DFT results

According to r2SCAN + SOC, electrons in half-Heusler HfRhSb [F-43m] (remark: The undoped crystal's own electrons and holes change the coefficient by 10 μV/K or more up to 10¹⁸ per cm³ at 900 K, and the second set's often at heavier doping and lower temperature too. Those values hang on the gap, and on giving electrons and holes the same relaxation time. HSE06 gives these bands a gap of 1.44 eV) has a S (600 K, doping 1e+18 cm⁻³) of -733 μV K⁻¹, a S (600 K, doping 1e+19 cm⁻³) of -535 μV K⁻¹, a S (600 K, doping 1e+20 cm⁻³) of -338 μV K⁻¹ and a S (600 K, doping 1e+21 cm⁻³) of -155 μV K⁻¹.
At the r2SCAN+rVV10 level, AgIn2PSe2 [I-4m2] (at a temperature of 300 K) shows a lattice thermal conductivity along the a axis within a single 100 nm grain of 1.4 W/(m K), a κ_L ∥ b (within one 100 nm grain) of 1.4 W/(m K) and a κ_L along c in a single 100 nm grain of 0.45 W/(m K).
At the DFT (r2SCAN) level, BaMnO2Se [Cmcm] (at 300 K) shows a median speed of the phonons responsible for heat conduction along the easiest heat-flow direction of 4.9 km s⁻¹ and a median heat-carrier lifetime in the most thermally conductive direction of 3.2 ps.
According to r2SCAN+rVV10, Ba2ZnSb2 [Ibam] (at a temperature of 300 K) has a phonon frequency at which cumulative κ_lat reaches 50% of the total of 34 cm⁻¹ and a phonon frequency at which cumulative κ_lat reaches 90% of the total of 82 cm⁻¹.